With BEEF-vdW, we obtain for a monoclinic Mg2ZnN2(1 0 0) slab (space group C2/m, No. 12) (9.3 Å thick film) an E_vac − E_VBM of 4.8 eV.
With r²SCAN, we obtain for the (100) surface of YSc2N3 (space group P4/nmm) (4.9 Å film) an E_vac − E_VBM of 3.1 eV.